| compound | symmetry | method | result |
|---|---|---|---|
| α-N | Pa-3 | r2SCAN+rVV10 | volume per atom 20.5 Å³/atom |
| hexagonal KSbSn | P63mc, #186 | r2SCAN+rVV10 | electron density-of-states effective mass 1.0 m_e; effective conduction band density of states (300 K) 2.5e+19 cm^-3; energy separation between the two lowest conduction bands 0.49 eV; hole effective mass 0.34 m_e; DOS effective mass m*_DOS (holes) 0.90 m_e; VB effective density of states at 300 K 2.1e+19 cm^-3 |